Computed values

CaEuBe3O5 [P3]
functional: r2SCAN
calculated band gap: 0.07 eV

GeCH$_{6}$ [Cmc2$_{1}$, orthorhombic]
functional: r2SCAN+D4
calculated band gap: 6.32 eV

Cs2Li2Al3Cl13 [P1]
functional: HSE06
calculated band gap: 6.49 eV

Ni2RhBe3 [P4/mmm]
functional: r2SCAN
calculated band gap: 0.00 eV